Formula	Case	Theory	Remark	Result
gas-phase reaction GeCl2(NCMe) → GeCl2 + MeCN	NCMe: acetonitrile	a collision-limit estimate on ωB97M(2)//PBE0-D3(BJ)	not checked against measurements	log10 of the upper limit to the high-pressure-limit rate constant (s⁻¹) at 200 °C 11.5; log10 of the upper limit to the high-pressure-limit rate constant (s⁻¹) at 300 °C 12.4; log10 of the upper limit to the high-pressure-limit rate constant (s⁻¹) at 400 °C 13.0
reaction Al(N(CH3)2)(CH3)2* → Al(CH3)2* + N(CH3)2* on Mo(111)	-	r²SCAN+rVV10//rev-vdW-DF2	the same calculation in rev-vdW-DF2 missed its lab check; only an estimate, as no saddle converged	activation barrier relative to the adsorbed reactant 0.62 eV; energy of the activated complex relative to the reactant in the gas phase -3.47 eV
the gas-phase reaction MoOI2 → MoOI + I	-	a collision-limit estimate on PBE0-D3(BJ) with Lindemann falloff	not checked against measurements	log10(k<sub>max</sub> / s⁻¹) at 300 °C in 100 Pa N<sub>2</sub>, with k<sub>max</sub> an upper bound on the rate constant -14.5
GaAs(110), with one OH on each top Ga and one H on each top As	band of the bend of AsH bonded to three Ga (12 modes per cell), 1.4 nm² cell	r²SCAN+rVV10	-	minimum harmonic wavenumber among the band's modes 535 cm⁻¹; highest harmonic frequency in the band 572 cm⁻¹
Σ37 (610)[001] symmetric tilt grain boundary in CsCl-type RuAl	-	PBEsol	not checked against measurements	grain boundary energy 1.426 J/m2
ZrCp(NMe2)3 adsorbed on α-cristobalite SiO2(101) with 4.9 Si-CH3 per nm²	coverage 0.61 per nm², intact	HSE06-D3//r²SCAN+rVV10	not checked against measurements	adsorbate binding energy E<sub>b</sub> (more negative = stronger binding) -0.70 eV
gas-phase dissociation SiH2Ph → SiH2 + Ph	-	PBE0-D3(BJ)//ωB97X-D3(BJ)	not checked against measurements	bond dissociation energy at 0 K 3.40 eV
fivefold-coordinated site on ScF<sub>3</sub>(100)	reaction Sc* + 3 F* + pyridine(g) → Sc vacancy + ScF3(py)(g) (py = pyridine) at a top Sc atom (originally bonded to 5 F), surface unit cell of 1.62 nm²	RPBE//r²SCAN+rVV10	not checked against measurements; the vacancy's form may be peculiar to r2SCAN+rVV10	ΔE<sub>overall</sub> per atom removed 3.39 eV